rev-vdW-DF2 run on O at a subsurface interstitial site of Al-terminated Al3Ti(110), the most weakly bound atom of an adsorbed layer of 5.7 O atoms/nm² (4 per cell), with the others left on the surface, most stable site 2.15 to 5 Å deep finished: maximum displacement d_max of any host atom in response to all O in the supercell = 0.46 Å, O-induced host strain energy (supercell total for all O atoms) = 1.25 eV
rev-vdW-DF2 run on the transition state for diffusion of P into the Al/Sc-terminated Al3Sc(111) surface, 1.1 P atoms/nm², between its most stable site up to 2.15 Å deep and that 2.15 to 4.3 Å deep (remark: the saddle leads to a state with a displaced host atom) finished: largest atomic displacement in the host lattice = 0.79 Å, host deformation energy = 1.90 eV
rev-vdW-DF2 run on TS for inward diffusion of F at W(110), the most weakly bound atom of an adsorbed layer of 10.5 F atoms/nm² (6 per cell), with the others left on the surface, between its most stable site on the surface and that up to 2.15 Å deep (remark: the saddle leads to a state with another adatom moved) finished: maximum displacement d_max of any host atom in response to all F in the supercell = 0.77 Å, F-induced host strain energy (supercell total for all F atoms) = 3.53 eV
rev-vdW-DF2 run on subsurface interstitial N under the Si-terminated NiSi2(111) surface, the most weakly bound atom of an adsorbed layer of 5.9 N atoms/nm² (3 per cell), with the others left on the surface, most stable site up to 2.58 Å deep (remark: the layer reconstructs the surface, and other reconstructions may be lower) finished: maximum displacement d_max of any host atom in response to all N in the supercell = 0.92 Å, N-induced host strain energy (supercell total for all N atoms) = 3.42 eV
rev-vdW-DF2 run on subsurface interstitial Cl under the Al-terminated γ-TiAl(110) surface, indices of the four-atom cell, 1.5 Cl atoms/nm², most stable site 2.15 to 5 Å deep (remark: metastable, as a structure with a displaced host atom lies lower) finished: largest atomic displacement in the host lattice = 0.81 Å, host deformation energy = 2.82 eV
rev-vdW-DF2 run on TS for inward diffusion of O at Ru(10-11), the most weakly bound atom of an adsorbed layer of 10.6 O atoms/nm² (7 per cell), with the others left on the surface, between its most stable site up to 2.15 Å deep and that 2.15 to 4.3 Å deep finished: maximum displacement d_max of any host atom in response to all O in the supercell = 0.40 Å, O-induced host strain energy (supercell total for all O atoms) = 2.77 eV
rev-vdW-DF2 run on TS for inward diffusion of F at Mo(100), the most weakly bound atom of an adsorbed layer of 10.1 F atoms/nm² (8 per cell), with the others left on the surface, between its most stable site up to 2.15 Å deep and that 2.15 to 4.3 Å deep finished: maximum displacement d_max of any host atom in response to all F in the supercell = 0.64 Å, F-induced host strain energy (supercell total for all F atoms) = 2.98 eV
rev-vdW-DF2 run on transition state for diffusion of O into the Mo/Si-terminated tetragonal MoSi2(110) surface, the most weakly bound atom of an adsorbed layer of 5.6 O atoms/nm² (3 per cell), with the others left on the surface, between its most stable site up to 2.15 Å deep and that 2.15 to 4.3 Å deep finished: maximum displacement d_max of any host atom in response to all O in the supercell = 0.58 Å, O-induced host strain energy (supercell total for all O atoms) = 2.51 eV
rev-vdW-DF2 run on transition state for O diffusion into the stepped Rh(211) surface, the most weakly bound atom of an adsorbed layer of 9.9 O atoms/nm² (7 per cell), with the others left on the surface, between its most stable site up to 2.15 Å deep and that 2.15 to 4.3 Å deep (remark: a whole plane shifted sideways, so it may depend on the slab's size) finished: maximum displacement d_max of any host atom in response to all O in the supercell = 0.95 Å, O-induced host strain energy (supercell total for all O atoms) = 4.42 eV
rev-vdW-DF2 run on subsurface interstitial N under the Ni/Si-terminated NiSi(010) surface, axes b < a < c, 1.7 N atoms/nm², most stable site 2.15 to 4.3 Å deep (remark: run without spin, though it may be magnetic) finished: largest atomic displacement in the host lattice = 0.54 Å, host deformation energy = 1.11 eV
rev-vdW-DF2 run on atomic N adsorbed on ferromagnetic Ni(111), 2.1 N atoms/nm², most stable site finished: largest atomic displacement in the host lattice = 0.11 Å, host deformation energy = 0.13 eV
rev-vdW-DF2 run on N at a subsurface interstitial site of Al-terminated NiAl(100), 1.5 N atoms/nm², most stable site up to 2.15 Å deep finished: largest atomic displacement in the host lattice = 0.60 Å, host deformation energy = 0.71 eV